Simulation summary

Calculations on Sr2Zn3Al (space group No. 187) with SG4 yield a cell volume per atom of 24.7 Å³/atom.